Q: What does r2SCAN give for an In atom (neighbours O at 2.10, 2.11, 2.17, 2.43, 2.44 and 2.55 Å; H at 1.96 Å; nearest metal Ga at 3.20 Å; 1.96 Å from the defect) at interstitial H (charge -1; as H on metal; nearest metals In at 2.0 Å, In at 2.0 Å, Ga at 3.0 Å, Ga at 3.2 Å and In at 3.5 Å) in amorphous In-Ga oxide (In:Ga = 2:1) (remark: not checked against measurements; a learned potential made the glass; usually not the lowest form at this charge; includes a lasting rearrangement of the glass; without the cell's charged background, about 0.2 eV higher per unit of positive charge; with the core hole its sign may differ)?
A: The In 1s BE shift (initial state only) vs. mean In BE of the defect-free film is 0.01 eV and the defect-induced initial-state shift in the In 1s binding energy of the same atom is -0.13 eV.